Calculated properties

| Crystal | Functional | Remark | Result |
|---|---|---|---|
| Ir adatom on free-standing h-BN monolayer containing a four-atom nanopore (one N and its three nearest neighbours) with one H attached to each of its 6 rim atoms | RPBE on r2SCAN+rVV10 geometries | the same calculation in r2SCAN+rVV10 missed its lab check | energy of the transition state for crossing the sheet, with the free atom as zero -0.35 eV; relative energy of the pass-through transition state (zero: adatom on pristine sheet) -0.11 eV |
| one O atom on free-standing graphene with a divacancy whose 4 rim atoms each carry one H | rev-vdW-DF2 on r2SCAN+rVV10 geometries | r2SCAN+rVV10 missed the one such barrier measured; partly strain, at r2SCAN+rVV10's lattice constant | energy at the translocation transition state referenced to the gas-phase atom -2.03 eV; transition-state energy for crossing the sheet vs. ½ O2 1.03 eV; ETS for crossing the sheet vs an adatom on the pristine sheet 0.15 eV |
| 1H-MoS2 monolayer (free-standing) with two nearest-possible S vacancies on opposite faces, plus one P atom | rev-vdW-DF2 on r2SCAN+rVV10 geometries | r2SCAN+rVV10 missed the one such barrier measured; bonds of the sheet break open; partly strain, at r2SCAN+rVV10's lattice constant | energy at the translocation transition state referenced to the gas-phase atom -2.50 eV; ETS for crossing the sheet vs an adatom on the pristine sheet -1.56 eV |
| one Re atom on suspended single-layer 1T-PtS2 with a closest-spaced pair of V_S, one per face | RPBE on r2SCAN+rVV10 geometries | the same calculation in r2SCAN+rVV10 missed its lab check; may not be converged; the empty opening is metastable | energy of the transition state for crossing the sheet, with the free atom as zero -3.27 eV |
| Nb adatom on freestanding 1H-MoS2 (monolayer) with one Mo atom substituted by Re | rev-vdW-DF2 on r2SCAN+rVV10 geometries | the same calculation in r2SCAN+rVV10 missed its lab check | energy of the transition state for crossing the sheet, with the free atom as zero -2.34 eV; relative energy of the pass-through transition state (zero: adatom on pristine sheet) 0.62 eV |
| one C atom on free-standing graphene with one N_4V_2 centre (a divacancy whose 4 rim atoms are N) | r2SCAN+rVV10 | not checked against measurements; roughly relaxed, and needn't be a minimum or a saddle | energy at the narrowest point of the widest pore, relative to the free atom -3.68 eV |
| one Se atom on free-standing graphene with a trivacancy | rev-vdW-DF2 on r2SCAN+rVV10 geometries | r2SCAN+rVV10 missed the one such barrier measured; bonds of the sheet break open; partly strain, at r2SCAN+rVV10's lattice constant | energy at the translocation transition state referenced to the gas-phase atom -3.93 eV |
| single Re atom on suspended single-layer 1H-MoTe2 with one V_Te in the top face | HSE06+rVV10 on r2SCAN+rVV10 geometries | the same calculation in r2SCAN+rVV10 missed its lab check; the top is a crossing of two electronic states | energy of the transition state for crossing the sheet, with the free atom as zero -1.34 eV; relative energy of the pass-through transition state (zero: adatom on pristine sheet) -0.08 eV |